DFT results

| formula | symmetry | case | functional | remark | surface formation energy [J m-2] |
|---|---|---|---|---|---|
| Ga2Rh2Ge(10-10) surface | P-3m1, No. 164 | slab thickness = 3.6 Å | N12 | doubtful: it includes the strain energy of another functional's geometry | 1.63 |
| ordered Hf0.5Zr0.5Ag(110) surface | P4mm, No. 99 | slab thickness = 4.8 Å | PET-OMAD-S (machine-learned potential) | - | 1.57 |
| Zr3Ta2C5 | C2/m | (100) surface, 4.7 Å film | PBEsol | - | 4.48 |
| SrPd2In | P63/mmc | (10-10) surface, 7.9 Å film | MS1 | doubtful: it includes the strain energy of another functional's geometry | 1.10 |
| RhRuZrHf(110) surface | F-43m, No. 216 | slab thickness = 6.9 Å | r2SCAN | - | 1.88 |
| Ti2TaO6(001) surface | P42/mnm, No. 136 | slab thickness = 17.9 Å | BLYP | doubtful: it includes the strain energy of another functional's geometry | 0.91 |
| V2Ti2HfN5(110) surface | I4/mmm, No. 139 | slab thickness = 6.3 Å | PBEsol | - | 1.37 |
| Nb4TiGe3(101) surface | I4/mcm, No. 140 | slab thickness = 11.2 Å | r2SCAN | - | 1.92 |
| PdLaGe2Si(100) surface | I4mm, No. 107 | slab thickness = 8.9 Å | PET-OMAD-S (machine-learned potential) | - | 0.77 |
| lead telluride (PbTe) | P63/mmc, No. 194 | (11-20) facet, slab thickness = 6.7 Å | PET-OMat-S (machine-learned potential) | - | 0.37 |
| Cu2LaF6(110) surface | C2/m, No. 12 | slab thickness = 14.7 Å | PET-OMat-S (machine-learned potential) | - | 0.27 |
| UPS(100) surface | P4/nmm, No. 129 | slab thickness = 14.8 Å | MACE-MPA-0 (machine-learned potential) | - | 1.17 |